Q: What does transition-state theory on r2SCAN+rVV10 (no better than guessing on published processes) give for the initial uptake of bis(acetylacetonato)dioxomolybdenum with no inhibitor on amorphous WO3 with 4.1 OH per nm² (a model of tungsten's native oxide) versus amorphous Si3N4 with 4.3 NH2 and 4.3 NH per nm² (precursor pressure at the surface 10 Pa) (remark: this method missed its lab check on sticking probabilities; first steps on ideal surfaces, not a film's selectivity; one patch of a glass that a learned potential made; the limits are for a further step that takes 1 s or no time; the slab has a lower form; this approach missed its lab check on selectivity; uptake on Si3N4 may be too low; uptake on oxidised W is rough)?
A: The lower limit of log10 of the uptake rate on oxidised W over that on Si3N4 (150 °C) is -0.2, the lower limit of log10 of the uptake rate on oxidised W over that on Si3N4 (350 °C) is -2.7 and the upper limit of log10 of the uptake rate on oxidised W over that on Si3N4 (350 °C) is -0.3.